Calculated properties

At the ωB97M-V//r2SCAN+rVV10 level, the etch reaction ZrF4(s) + 4 Hhfac(g) → Zr(hfac)4(g) + 4 HF(g) of ZrF4 (bulk) (space group C2/c) (remark: only r2SCAN+rVV10 has a lab check's verdict) shows an overall reaction energy per atom removed of 1.83 eV.
According to rev-vdW-DF2//r2SCAN+rVV10, the reaction Zn* + 2 F* + HCl(g) → Zn vacancy + ZnFCl(g) + HF(g) at a top Zn atom (originally bonded to 5 F) on ZnF2(110) (1.65 nm² cell) (remark: r2SCAN+rVV10 missed its lab check on which materials etch) has an overall reaction energy per atom removed of 2.48 eV.
According to HSE06-D3(BJ)//r2SCAN+rVV10, the etch reaction ZnO(s) + 2 Hhfac(g) → Zn(hfac)2(g) + H2O(g) of ZnO (bulk) (space group P63mc) (remark: only r2SCAN+rVV10 has a lab check's verdict; a structure isn't fully relaxed) has an overall reaction energy per atom removed of 0.13 eV.
According to ωB97M-V//r2SCAN+rVV10, the reaction Ga* + 3 F* + 2 NH3(g) → Ga vacancy + GaF3(NH3)2(g) at a top Ga atom (originally bonded to 3 F and 2 O) on fluorinated β-Ga2O3(010), θ(F) = 11.6 nm⁻² (1.37 nm² cell) (remark: not checked against measurements; the surface is metastable, as it has a lower form) has an overall reaction energy per atom removed of 2.29 eV.
According to HSE06-D3(BJ)//r2SCAN+rVV10, the reaction Al* + 3 F* + 2 THF(g) → Al vacancy + AlF3(THF)2(g) at a top Al atom (originally bonded to 3 O and 3 F) on fluorinated α-Al2O3(0001), θ(F) = 15.3 nm⁻² (1.37 nm² cell) (remark: not checked against measurements) has an overall reaction energy per atom removed of 2.25 eV.
According to RPBE//r2SCAN+rVV10, the reaction Sn* + 4 F* + 2 HCl(g) → Sn vacancy + SnF2Cl2(g) + 2 HF(g) at a top Sn atom (originally bonded to 6 F) on SnF4(001) (1.65 nm² cell) (remark: r2SCAN+rVV10 missed its lab check on which materials etch) has an overall reaction energy per atom removed of 0.73 eV.
At the ωB97M-V//r2SCAN+rVV10 level, the reaction Mg* + 2 F* + 2 PMe3(g) → Mg vacancy + MgF2(PMe3)2(g) at a top Mg atom (originally bonded to 5 F) on MgF2(110) (1.58 nm² cell) (remark: not checked against measurements) shows an overall reaction energy per atom removed of 4.16 eV.
According to RPBE//r2SCAN+rVV10, the reaction Ga* + 3 F* + 2 Ga(NMe2)3(g) → Ga vacancy + 3 GaF(NMe2)2(g) at a top Ga atom (originally bonded to 5 F) on fivefold site of GaF3(01-12) (2.01 nm² cell) (remark: r2SCAN+rVV10 missed its lab check on which materials etch) has an overall reaction energy per atom removed of 1.44 eV.
At the RPBE//r2SCAN+rVV10 level, the reaction Li* + F* + CH3CN(g) → Li vacancy + LiF(CH3CN)(g) at a top Li atom (originally bonded to 5 F) on LiF(100) (1.18 nm² cell) (remark: not checked against measurements) shows an overall reaction energy per atom removed of 2.44 eV.
At the RPBE//r2SCAN+rVV10 level, the reaction Al* + 3 F* + Al(CH3)3(g) → Al vacancy + AlF2(CH3)(g) + AlF(CH3)2(g) at a top Al atom (originally bonded to 5 F) on non-crystalline AlF3 (1.39 nm² cell) (remark: r2SCAN+rVV10 missed its lab check on which materials etch; one site of one small amorphous model) shows an overall reaction energy per atom removed of 2.00 eV.
According to RPBE//r2SCAN+rVV10, the reaction Ni* + 2 Cl* + 2 CNCH3(g) → Ni vacancy + NiCl2(CNCH3)2(g) at a top Ni atom (originally bonded to 5 Cl) on NiCl2(10-14) (1.44 nm² cell) (remark: not checked against measurements; another spin state is close in energy) has an overall reaction energy per atom removed of -0.99 eV.
At the r2SCAN+rVV10 level, the etch reaction HfF4(s) + HBr(g) → HfF3Br(g) + HF(g) of HfF4 (bulk) (space group C2/c) shows an overall reaction energy per atom removed of 2.90 eV.
At the RPBE//r2SCAN+rVV10 level, the reaction Hf* + 4 F* + 3 Zn(C2H5)2(g) → Hf vacancy + HfF(C2H5)3(g) + 3 ZnF(C2H5)(g) at a top Hf atom (originally bonded to 5 F and 1 O) on a-HfO2 with 6.7 F/nm² (1.19 nm² cell) (remark: r2SCAN+rVV10 missed its lab check on which materials etch; one patch of a glass that a learned potential made; the surface is metastable, as it has a lower form) shows an overall reaction energy per atom removed of 5.15 eV.
At the r2SCAN+rVV10 level, the reaction Ir* + 3 Hacac(g) → Ir(acac)3(g) + 1.5 H2(g) at the added Ir atom (originally bonded to 3 Ir) on Ir(111) with an adatom (1.59 nm² cell) (remark: not checked against measurements) shows an overall reaction energy per atom removed of -0.87 eV.
At the r2SCAN+rVV10 level, the reaction La* + 3 Cl* + 3 Hacac(g) → La vacancy + La(acac)3(g) + 3 HCl(g) at a top La atom (originally bonded to 8 Cl) on LaCl3(10-10) (1.96 nm² cell) (remark: this method missed its lab check on which materials etch) shows an overall reaction energy per atom removed of 4.14 eV.
At the r2SCAN+rVV10 level, the reaction In* + 3 F* + 2 Al(CH3)3(g) → In vacancy + InF(CH3)2(g) + 2 AlF(CH3)2(g) at a top In atom (originally bonded to 3 O and 3 F) on In2O3(111) (bixbyite, Ia-3, fluorinated surface, 3.4 F/nm²) (1.78 nm² cell) (remark: this method missed its lab check on which materials etch) shows an overall reaction energy per atom removed of 3.67 eV.